Calculated properties

When the Σ3 (111)[1-10] symmetric tilt CSL boundary in CsCl-type RhAl with Rh substituted by Zn (solute coverage of one atom per 0.61 nm²) is calculated with RPBE (remark: not checked against measurements; the solute relaxes over 1 Å off that site), the min E_seg vs. substitutional solute in bulk RhAl (E_seg < 0: segregation favored) is -1.22 eV.
We ran HSE06 on r²SCAN geometries on an O atom (bonded to 1 Ga and 3 Zn; 3.95 Å from the defect) at interstitial H (charge -1; as a hydroxyl; nearest metals Ga at 2.4 Å, Zn at 2.4 Å, Zn at 2.5 Å, Zn at 2.6 Å and Zn at 2.7 Å) in amorphous Ga-Zn oxide (Ga:Zn = 1:2) (remark: such values missed their lab check; a learned potential made the glass; metals trap two of the electrons, and in HSE06 such forms are almost never as stable as charge +1) and found that its ¹⁷O C_Q is 2.19 MHz.
We ran transition-state theory with Eckart tunneling on ωB97M-V//ωB97X-D3(BJ) on the homogeneous gas reaction Hf(CH3O)4 + O → Hf(CH3O)3(HCHO) + OH (abstraction by O) (remark: not checked against measurements; overstated, as the saddle lies below the reactants) and found that its log10(k∞/k_coll) at 100 °C is -0.8, its log10(k∞/k_coll) at 200 °C is -1.0, its log10(k∞/k_coll) at 300 °C is -1.1 and its log10(k∞/k_coll) at 400 °C is -1.2.
We ran r²SCAN + Landauer transport on Sn at the (10-13)[1-210] symmetric tilt grain boundary in hcp Ru (substituting for Ru, 2.25 solute atoms per nm²) (remark: this method missed its lab check on pure metals' clean boundaries; may not be converged) and found that its additional specific resistance due to the solute is 0.205 fΩ m², its Sharvin-corrected specific resistance is 0.523 fΩ m², its mean electron reflectance is 47.9 % and its G/A (Landauer) is 0.9159 ×10¹⁵ S/m².
When dissociation of adsorbed BH2OC(CH3)(CHC(CH3)(O)) into adsorbed BHOC(CH3)(CHC(CH3)(O)) and an adsorbed H atom on the (110) surface of Mo is calculated with harmonic transition-state theory on RPBE//rev-vdW-DF2 (remark: a lower, chelated state may have been missed), the log₁₀ of the forward rate constant kf (s⁻¹) at 200 °C is 13.0, the log₁₀ of the forward rate constant kf (s⁻¹) at 300 °C is 13.1 and the log₁₀ of the forward rate constant kf (s⁻¹) at 400 °C is 13.1.
We ran G0W0@ωB97X-D3(BJ)//ωB97X-D3(BJ) on gaseous TiCp(NH2)3 (name: triamido(cyclopentadienyl)titanium) (remark: not checked against measurements) and found that its binding energy of occupied level 13 counted down from the HOMO, degenerate levels counted once is 18.0 eV, its binding energy of occupied level 14 counted down from the HOMO, degenerate levels counted once is 22.5 eV, its binding energy of occupied level 15 counted down from the HOMO, degenerate levels counted once is 25.0 eV and its binding energy of occupied level 16 counted down from the HOMO, degenerate levels counted once is 27.0 eV.
We ran r²SCAN on HSE06 geometries on N on O's site next to Sr on Hf's site in HfZrO4 (space group Pc) (polar orthorhombic phase, Hf and Zr in alternate (001) planes, charge 0, spin 1/2, on the O site with 2 Hf and 1 Zr at a mean 2.11 Å, about C1 symmetry) and found that its net spin magnetization summed over all Hf sites is 0.01 electrons, its net spin magnetization summed over all N sites is 0.73 electrons, its net spin magnetization summed over all O sites is 0.26 electrons, its net spin magnetization summed over all Sr sites is 0.00 electrons and its net spin magnetization summed over all Zr sites is 0.00 electrons.
When 2H-WS2 (space group P63/mmc) doped with 2.3×10²¹ cm⁻³ chlorine occupying 6.25% of the sulfur sites (layered bulk, q = 0 dopants in a periodic supercell, cell fixed at the host r2SCAN+rVV10 lattice, dopant site 3m, spin-orbit coupling not included) is calculated with LAK on r²SCAN+rVV10 geometries (remark: not checked against measurements; another form is close in energy, and other methods may prefer it; its carriers are neither clearly free nor bound), the shift on doping of the fourth-lowest level into which the conduction band edge splits (majority spin) is 0.123 eV and the spectral weight of the fourth-lowest level into which the conduction band edge splits (majority spin) is 10 %.
When the H2PO4⁻-induced splitting of the Si–N bond of the water-solvated silicon nitride cluster Si(OH)2F-NHSiH3 (microsolvated by 3 extra waters, 1 mol/L etchant, associative route) is calculated with ωB97M-V/SMD//B3LYP-D4 (remark: this method missed its lab check; the change with temperature is unreliable; ωB97M-V's Si-N barriers are far below those from measured etch rates), the activation free energy at 80 °C (largest rise from the reactants or any earlier minimum) is 51.0 kJ mol⁻¹, the log10(k_Eyring/s⁻¹) per bond at 80 °C with 1 mol/L etchant is 5.3, the activation free energy at 160 °C (largest rise from the reactants or any earlier minimum) is 68.6 kJ mol⁻¹ and the log10(k_Eyring/s⁻¹) per bond at 160 °C with 1 mol/L etchant is 4.7.
We ran r²SCAN on HSE06 geometries on Ta on Ti's site in rutile TiO2 (space group P42/mnm) (charge 0, spin 1/2, about C2v symmetry, nucleus: Ti with 6 O at 1.86 to 2.03 Å, 2.86 Å from the atom with the most spin, the higher in isotropic coupling's size of 2 such) (remark: hardly checked against measurements for such a metal; the defect's images may have set the spin's place; much of the isotropic part may be the PAW potential's error; the orbital term is left out, and may be large; in a test radical the isotropic part was over 25% off the all-electron value) and found that its isotropic hyperfine parameter a for ⁴⁷Ti is 1.28 MHz.
When an N atom (in C4H12N2P; bonded to 2 C and P; one of 2 alike) of the adsorbed product of the step O-H* + P(NMe2)3 → O-P(NMe2)2* + HNMe2 on α-cristobalite SiO2(101) with 4.9 single silanols per nm² (coverage 0.61 per nm²) is calculated with HSE06 ΔSCF on r²SCAN+rVV10 geometries (remark: its lab check passed, but had no case like this; the product may have lower forms), the N 1s core-level binding energy (CLBE, from the surface's pre-adsorption vacuum level, aligned to one measured peak) is 404.72 eV.
We ran r²SCAN on r²SCAN+rVV10 geometries on the reaction As-Se + NH3 → As-NH2 + H-Se of one molecule with one As-Se bond in amorphous As2Se3 (at one 2.43 Å bond picked for a low transition state and for a low product, with the attacked As bonded to 3 Se, and the leaving Se to 2 As at an angle of 91° to the bond) (remark: barely checked against measurements; a learned potential made the glass; probably about 0.2 eV too low, to judge by coupled cluster on molecules) and found that its reaction barrier measured from the free molecule and the empty glass is 1.01 eV and its barrier to reaction from the molecule's energetically most favourable state beside the bond is 1.01 eV.
When a Mg_Al-V_O pair in rhombohedral perovskite LAO (charge +1, atom: Mg with 5 O at 1.90 to 1.97 Å, part of the defect) is calculated with DFT (r2SCAN), the QTAIM atomic charge of Mg in the ground state is 1.64 e.
We ran DD-r²SCAN on N_O in bixbyite scandia (spin-polarized, total moment 0 μB at charge state +1 and 1 μB at charge state 0) (remark: a lower electronic state was found; the carrier changes its orbital on the way; one vibration describes it poorly; such barriers missed their lab check, and real ones can be far lower) and found that its electron capture barrier from Marcus theory (initial charge state +1) is 0.14 eV, its classical hole capture barrier at charge 0 from the configuration coordinate diagram is 0.02 eV and its non-radiative hole-capture barrier by Marcus theory, starting from charge state 0 is 0.10 eV.
When the reaction SiH2(NEt2)2 → SiH2(NEt2)* + NEt2* (dissociative adsorption) on monoclinic-phase HfO2(-111) with no adsorbates (slab model with a 1.31 nm² lateral cell) is calculated with HSE06-D3(BJ)//r²SCAN+rVV10 (remark: not checked against measurements), the E_ads before reaction (negative = bound) is -2.13 eV, the ΔE_rxn from the separated reactants to the product is -2.02 eV and the reaction energy relative to the separated reactants, product at the best site found is -2.60 eV.
When the reaction Si-C + CH3OH → Si-OCH3 + H-C of one molecule with one Si-C bond in organosilicate glass (SiCOH) with CH2 as a quarter of its bridges (modelled as Si32C16O48H32) (at one 1.86 Å bond picked for a low transition state, with the attacked Si bonded to 3 O and 1 C, and the leaving C to 2 H and 2 Si at angles of 110°, 110° and 112° to the bond) is calculated with transition-state theory on r²SCAN+rVV10 (remark: not checked against measurements; the glass is a bond-switching model; no tunnelling or back reaction), the log₁₀(k0/s⁻¹) at 900 °C, with the zero-point term absorbed into the prefactor k0 is 13.0.